DFT results

Crystal, Symmetry, System, Theory, Remark, Result
BeZn3Te4, No. 121, -, DSH, -, calculated band gap 3.09 eV
ordered Hf0.25Ti0.75P, No. 221, -, r2SCAN+rVV10+SOC, -, volume 16.1 Å³/atom
Sr2Ge3Al, No. 187, -, HISS, doubtful, density of states within about 0.2 eV of the Fermi level 0.382 states/eV per atom
KRhO2, No. 227, -, PET-MAD-S 1.6 (machine-learned potential), -, shear modulus (Hill average) 84.73 GPa; Young's modulus (Hill average) 213.4 GPa; elastic constant C11 316.5 GPa; elastic constant C12 63.19 GPa; elastic constant C44 64.39 GPa; Poisson's ratio (Hill average) 0.259
LaFeF6, No. 225, "under biaxial strain of +1.6% in the (110) plane, other dimensions fixed", PBEsol, -, net magnetic moment 0.62 μB/atom
Ag4Sc, No. 87, -, PBEsol, -, phonon-limited resistivity at 300 K 8.9 μΩ cm
Mg3Mn2HgSe6, No. 156, in the Mg3Mn2HgS6 lattice, r2SCAN+rVV10, -, largest spin moment on one atom 4.364 μB
FeCuO, No. 129, -, PBEsol, not the ground state, volume 10.2 Å³/atom
YSc2In2N5, R-3m, -2.25% biaxial strain in the (0001) plane, PET-OMAD-S+D3(BJ) (machine-learned potential), -, mean lattice thermal conductivity at 300 K 13.16 W/(m K); lattice thermal conductivity across the c axis at 300 K 15.27 W/(m K); lattice thermal conductivity along the c axis at 300 K 8.922 W/(m K); mean lattice thermal conductivity at 300 K with a single isotope of each element 13.17 W/(m K)
Rb2AcYTe4, No. 10, -, DD-RSH-CAM, -, calculated band gap 2.73 eV
MgCd5S4TeSe, Cm, -, DD-RSH-CAM, -, calculated band gap 2.02 eV
Hg4ZnSe2Te3, No. 44, -, r2SCAN, -, lattice constant a 4.459 Å; lattice constant b 4.482 Å; lattice constant c 31.56 Å; density 7.415 g/cm³; mean distance to the nearest neighbour 2.711 Å
MnPd2In, No. 225, P = 10 GPa, PBEsol, -, calculated band gap 0.00 eV
MnCo2Zn4, No. 166, -, MACE-MPA-0 (machine-learned potential), -, bulk modulus 113 GPa
SrTiGe, No. 129, -, AM05, doubtful: it includes the strain energy of another functional's geometry, formation energy -0.45 eV/atom
FeB2, Pnma, at 15 GPa, r2SCAN, -, lattice constant a 4.720 Å; lattice constant b 4.721 Å; lattice constant c 3.655 Å; density 6.319 g/cm³; mean distance to the nearest neighbour 1.808 Å; shortest distance from B to its first shell of neighbours 1.715 Å